DFT results

At the r2SCAN level, substitutional Cl at the Al site of the Σ5 (210)[001] symmetric tilt grain boundary in CsCl-type NiAl (solute on the Al site 2.1 Å away from the interface plane, boundary area of 0.73 nm² per solute atom) (remark: not checked against measurements) shows a segregation energy relative to a substitutional site in bulk NiAl (negative = favorable segregation) of -0.79 eV.